Computed values

monoclinic Ga2Au3Y2 (#12) by r²SCAN -> bulk modulus 103 GPa
orthorhombic WZn3N4 (#31) by r²SCAN -> bulk modulus 162 GPa
SrBi2IrO6 (P21/c) by r²SCAN -> bulk modulus 78 GPa
trigonal Zn6RuSr2 (#164) by r²SCAN -> bulk modulus 49 GPa
trigonal PtPbTeO6 (#163) by r²SCAN -> bulk modulus 111 GPa
C4H6N4O (P21/c) by r2SCAN+rVV10 -> bulk modulus 21 GPa
trigonal Sc10Ge6C (#162) by r²SCAN -> bulk modulus 92 GPa
V3O2F6 (P-1) by r2SCAN+U -> bulk modulus 88 GPa
TaNbW6 (P4/mmm) by r²SCAN -> bulk modulus 287 GPa
Cu3Mn3S8 (R-3m) by r²SCAN -> bulk modulus 85 GPa
ScVIr2Sb2 (Pmn21) by r²SCAN -> bulk modulus 157 GPa
tetragonal SnCr3N (#115) by r²SCAN -> bulk modulus 116 GPa
monoclinic TmLiKF5 (#14) by r²SCAN -> bulk modulus 61 GPa
TiPdAs (P-62m) by r²SCAN -> bulk modulus 151 GPa
triclinic CuZn2P2O8 (#2) by r²SCAN -> bulk modulus 97 GPa
hexagonal Ga3IrRu2Zr3 (#189) by r²SCAN -> bulk modulus 170 GPa
RbTeS3 (P-1) by r2SCAN+rVV10 -> bulk modulus 14 GPa
triclinic C28H28CuN14 (#2) by r2SCAN+rVV10 -> bulk modulus 16 GPa
hexagonal Ga3CoLa3Si2 (#189) by r²SCAN -> bulk modulus 73 GPa
tetragonal SnRh2LaP (#129) by r²SCAN -> bulk modulus 142 GPa
triclinic C12H12N4O4Zn (#2) by r2SCAN+rVV10 -> bulk modulus 13 GPa
orthorhombic ZnIrMg (#74) by r²SCAN -> bulk modulus 141 GPa
orthorhombic SnZrTe3 (#62) by r2SCAN+rVV10 -> bulk modulus 23 GPa
Mo6SnSe8 Chevrel phase by r²SCAN -> bulk modulus 64 GPa